Calculated properties

GdEr4Al15 [R-3m, #166] by r2SCAN meta-GGA → M_tot (excl. Er 4f) 0.00 μB per formula unit
Nb4NiSi [I422] by r2SCAN meta-GGA → DOS(E_F) 0.83 per eV per atom